* Sc6Bi3Te2S (space group C2/m): HISS+SOC electronic DOS in a window of about ±0.4 eV centered on the Fermi energy 0.430 states/eV per atom, enthalpy of mixing ΔH_mix from the R-3m end members Sc2BiTe and Sc2BiS 14.79 meV per atom